Simulation summary

Within DFT (r2SCAN), Fe2 Ge1 La1 Si1 [I4mm] is found to have an elastic constant (C11) of 173 GPa, an elastic constant (C12) of 76.7 GPa, an elastic constant (C13) of 68.9 GPa, an elastic constant (C33) of 170 GPa, an elastic constant (C44) of 57.9 GPa and an elastic constant (C66) of 80.6 GPa.
Within DFT (r2SCAN), K2BiF5 [Pnma] is found to have an elastic constant (C11) of 33.5 GPa, an elastic constant (C12) of 17.3 GPa, an elastic constant (C13) of 22.2 GPa, an elastic constant (C22) of 68.0 GPa, an elastic constant (C23) of 26.6 GPa and an elastic constant (C33) of 50.3 GPa.